TiVSn [I4/mmm, #139], (001) surface plane, 7.1 Å film by DFT-PBEsol => work function φ 4.25 eV